HSE06 on r²SCAN geometries run on amorphous In-Ga-Zn-O (In:Ga:Zn = 2:1:1), O atom (of those within 4 Å) whose 1s level changes most at an O vacancy (charge 0) (remark: such values missed their lab check; a learned potential made the glass; some sites may ionize in a larger cell; some sites include a lasting rearrangement of the glass) finished: size of the quadrupole coupling C_Q of ¹⁷O (mean over the 4 sites where it's bonded to 2 In and 1 Zn) = 4.74 MHz
LAK on r²SCAN geometries run on amorphous In-Ga-Zn-O (In:Ga:Zn = 1:1:4), O atom (bonded to 4 Zn; to 3 Zn without the defect; 2.50 Å from the defect) at interstitial H (charge -1; as H on metal; nearest metals Zn at 1.7 Å, In at 1.9 Å, Zn at 2.5 Å, In at 2.9 Å and Zn at 3.2 Å) (remark: such values missed their lab check; a learned potential made the glass; usually not the lowest form at this charge) finished: quadrupole coupling C_Q of ¹⁷O = 3.55 MHz
ωB97X-D3(BJ) run on gaseous Ge(allyl)2⁺, doublet, cation of: bis(allyl)germanium finished: shortest Ge-C distance (center to ligand) = 2.060 Å, longest Ge-C distance (center to ligand) = 3.610 Å, allyl-Ge-allyl angle = 90 degrees
r²SCAN with HSE06 band edges run on B-Nb2O5 (C2/c), interstitial B, in the growth that favours it most, with chemical potentials relative to the elements of -1.87 eV for B (remark: a lower state may be missing; not checked against measurements) finished: formation energy with Fermi level at valence band top (charge +3) = -8.89 eV, formation energy with Fermi level in mid gap = -2.80 eV
LAK ΔSCF on r²SCAN geometries run on InGaZnO₄ in a low-density amorphous state at 5.24 g/cm³, Zn atom (neighbours O at 1.89, 1.90 and 1.99 Å; nearest metal In at 3.30 Å; 2.07 Å from the defect) at an O vacancy (charge +2; the missing O was bonded to 1 Ga and 2 Zn; nearest metals Zn at 2.1 Å, Zn at 3.1 Å, Zn at 3.3 Å, Zn at 3.4 Å and In at 3.4 Å) (remark: not checked against measurements; a learned potential made the glass; includes a lasting rearrangement of the glass; without the cell's charged background, about 0.2 eV higher per unit of positive charge) finished: core-level Zn 2p binding-energy shift (relative to its element's mean in the defect-free film) = 1.29 eV
r²SCAN+rVV10 run on substitutional Al on the Sn site in freestanding 1T-SnSe₂ monolayer (remark: a carrier spreads over the cell; one charge is never the lowest in HSE06 (negative U); such values missed their lab check) finished: transition level above valence band (+1/0) = 0.38 eV, transition level below conduction band (+1/0) = 0.72 eV, transition level relative to the vacuum level (+1/0) = -5.95 eV, transition level above valence band (0/-1) = 0.33 eV, transition level below conduction band (0/-1) = 0.77 eV, transition level relative to the vacuum level (0/-1) = -6.00 eV
a collision-limit estimate on r²SCAN-D4//PBE0-D3(BJ) with Lindemann falloff run on gas-phase reaction Al(CH3O)Cl2 → Al(CH3O)Cl + Cl (remark: not checked against measurements) finished: log10 of an upper bound on the rate constant in s⁻¹ (300 °C, in 100 Pa of N2) = -26.9
B3LYP-D4/C-PCM run on second transition state in the aqueous cleavage of the Zn-O bond of Zn(OH)(H2O)2-OGa(OH)2(H2O) (a cluster model of an oxide of In, Ga, Zn or Sn, such as IGZO or ITO) by F⁻, 3 further explicit waters, etchant at 1 mol/L, a path on which the metal first binds the new group; at this point: Zn-O breaks finished: Zn-O distance (bond to the leaving group) = 2.919 Å, magnitude of the imaginary frequency = 72 cm-1
DFT-HSE06 run on Si dangling bond (backed by three Si) near the interface of HfO2/SiO2 on Si(001) (model 2), 0.8 Å deep in Si, interface 1, top SiO₂/Si(001) interface (remark: one site in one model; this method missed its lab check) finished: isotropic Si-29 hyperfine coupling of the atom with the most spin (charge state 0) = -264.2 MHz
r²SCAN-D4//ωB97X-D3(BJ) run on reaction CCl₂Br(g) + e⁻ → CClBr(g) + Cl⁻(g) (remark: not checked against measurements) finished: thermochemical threshold energy at 0 K = -0.48 eV
scalar-relativistic r²SCAN run on Ti–Bi pair (neutral atoms, isolated), in the lowest electronic state located finished: energy of the next electron configuration found above the lowest (1.3 Å apart) = 0.97 eV, energy of the next electron configuration found above the lowest (1.4 Å apart) = 0.90 eV, energy of the next electron configuration found above the lowest (1.5 Å apart) = 0.18 eV, energy of the next electron configuration found above the lowest (1.6 Å apart) = 0.29 eV, energy of the next electron configuration found above the lowest (1.8 Å apart) = 0.64 eV, energy of the next electron configuration found above the lowest (2 Å apart) = 0.09 eV
ωB97M-V/SMD//B3LYP-D4 run on Ge-O bond breaking by H₂PO₄⁻(aq) in GeO₂ modeled as a Ge(OH)₃-OGe(OH)₃ cluster, explicit solvation by 3 further H2O, 1 mol dm⁻³ etchant, by an associative mechanism (remark: this method missed its lab check) finished: Gibbs energy of the reactant complex relative to the separated reactants (25 °C) = -13.0 kJ/mol, Gibbs energy of the first transition state relative to the separated reactants (Ge-O forms, 25 °C) = 2.7 kJ/mol, Gibbs energy of the first intermediate relative to the separated reactants (adduct, 25 °C) = -12.1 kJ/mol, Gibbs energy of the second transition state relative to the separated reactants (H transfer, 25 °C) = 23.4 kJ/mol, Gibbs energy of the second intermediate relative to the separated reactants (adduct, 25 °C) = 15.9 kJ/mol, Gibbs energy of the product complex relative to the separated reactants (25 °C) = -3.8 kJ/mol
scalar-relativistic ωB97M-V run on K–Hg pair (neutral atoms, isolated), lowest-energy electronic solution found, head-on encounter, energy as ECM (remark: not checked against measurements) finished: distance of closest approach (at 1 eV) = 2.571 Å, distance of closest approach (at 3 eV) = 2.212 Å, distance of closest approach (at 10 eV) = 1.792 Å, distance of closest approach (at 30 eV) = 1.455 Å, distance of closest approach (at 100 eV) = 1.130 Å, distance of closest approach (at 300 eV) = 0.871 Å
PBE0-D3(BJ) run on gas-phase reaction Ta(OMe)5 + SiH4 → TaH(OMe)4 + SiH3(OMe) finished: magnitude of the transition state's imaginary frequency = 182 cm-1, Si-H distance in the transition state (breaking bond) = 1.612 Å, Ta-O distance in the transition state (breaking bond) = 2.122 Å, Ta-H distance in the transition state (forming bond) = 2.011 Å, O-Si distance in the transition state (forming bond) = 1.883 Å
r²SCAN on r²SCAN+rVV10 geometries run on Ir(111), with a quarter layer of O in fcc hollows (2×2), surface Ir atom (bonded to H and 9 Ir; 1.2 Å below the adsorbate-free surface's top heavy atom) beside intact adsorbed SiMe4, coverage 0.98 per nm² finished: Bader charge of Ir (ground state) = 0.00 e, Bader charge of Ir (with the core hole, counting its charge) = -0.15 e
DFT-r2SCAN run on amorphous In-Ga-Zn-O (In:Ga:Zn = 2:2:1), Ga atom (neighbours O at 1.90, 1.91, 1.95 and 1.97 Å; H at 1.67 Å; nearest metal Zn at 2.88 Å; 1.67 Å from the defect) at interstitial H (charge -1; as H on metal; nearest metals Ga at 1.7 Å, Zn at 1.7 Å, In at 3.0 Å, Ga at 3.0 Å and In at 3.2 Å) (remark: such values missed their lab check; a learned potential made the glass; usually not the lowest form at this charge; includes a lasting rearrangement of the glass; the sign means little, as η is near 1) finished: quadrupole coupling C_Q of ⁷¹Ga = -13.7 MHz, field-gradient asymmetry η = 0.99